| compound | symmetry | system | theory | remark | result |
|---|---|---|---|---|---|
| gas-phase insertion Pt(MeCp)(CH3)3 + GeH2 → Pt(GeH2CH3)(MeCp)(CH3)2 | - | - | ωB97X-D3(BJ) | - | internuclear separation of the reacting Pt–C bond in the first reactant 2.05 angstrom; Mayer bond order (MBO) of the reactive Pt–C bond in the first reactant 0.95; Hirshfeld stockholder charge of the first reactant's platinum atom 0.49 e |
| O vacancy with added 2 H near the interface of SiO2 on relaxed Si0.5Ge0.5(001) | - | d_int = 0.0 Å (in a-SiO₂, from interface #1) | HSE | one site in one model; one charge is only metastable; the passivant doesn't stay bonded at the defect; this method missed its lab check | ε(+2/0) − E_VBM, Si₀.₅Ge₀.₅ -1.46 eV; ε(+1/0) − E_VBM, Si₀.₅Ge₀.₅ -2.97 eV |
| aluminium nitride | - | Sc replacing Al complexed with Si replacing Al (Sc(Al)–Si(Al)), charge 0, spin 1/2, about C1 symmetry, nucleus: Sc with 4 N at 2.05 to 2.13 Å, part of the defect and with the most spin | DD-PBE0 on HSE06 geometries | not checked against measurements | scandium-45 quadrupole coupling constant (QCC) -21.0 MHz |
| SiC | P63mc | Sc on Si's site at the Si core of the basal 30° Shockley partial, 4H polytype, Burgers vector 1/3⟨1-100⟩, line along ⟨11-20⟩, glide plane (0001), core structure: glide set, with its core atoms paired along the line, one defect per 12.3 Å of line | HSE06 on r²SCAN geometries | the same calculation in r2SCAN missed its lab check in Si | defect–dislocation binding energy for q = -1, positive for attraction 1.04 eV |
| gas-phase dissociative ionization e⁻ + LaCp2Br → LaCpBr⁺ + Cp + 2 e⁻ | - | - | PBE0-D3(BJ)//ωB97X-D3(BJ) | not checked against measurements | reaction threshold energy from thermochemistry at 0 K 9.48 eV |
| gallium mononitride | - | Li replacing Ga complexed with Mn replacing Ga (Li(Ga)–Mn(Ga)), charge -2, spin 2, about Cs symmetry, nucleus: Ga with 4 N at 1.92 to 1.96 Å, 3.2 Å from the atom with the most spin, mean of 2 alike | DD-PBE0 on HSE06 geometries | - | ⁶⁹Ga quadrupolar coupling constant CQ -6.17 MHz; spin density integrated over the atom's Voronoi cell 0.011 electrons |
| zinc-blende AlAs | F-43m | O on As's site next to a vacancy of Al, charge 0, C3v symmetry | r²SCAN | the ground state's spin is unsure | ⟨d(O–Al)⟩ (defect O, 3 neighbors, 64-site cell, 1 k-point) 1.921 angstrom; total spin moment m_spin 2 Bohr magnetons |
| reaction Al(N(CH3)2)(acac)* → Al(N(CH3)2)* + acac* on Al-terminated Ni2Al3(10-11) | - | acac: acetylacetonate | harmonic transition-state theory on rev-vdW-DF2 | this method missed its lab check on barriers | 200 °C forward rate constant, log10(k/s⁻¹) 1.2; 300 °C forward rate constant, log10(k/s⁻¹) 3.4; 400 °C forward rate constant, log10(k/s⁻¹) 4.9; lg(k_rev/s⁻¹) at 300 °C, site-normalised, unit coverages 4.7 |